Computed values

We ran HSE06@PBE on BaAl$_{2}$HfO$_{6}$ (barium aluminum hafnium oxide) (space group P4/mmm, #123) and found that its calculated smallest direct gap is 4.365 eV.